Simulation summary

Compound & Space group & Method & Volumetric mass density [g/cm^3] & Formation energy ΔE$_{cp}$ relative to the most competing phases [meV atom⁻¹] \\
\hline
Ag$_{3}$FeO$_{9}$RhSc$_{3}$ & Pmm2 & r²SCAN+U & 5.76 & 31 \\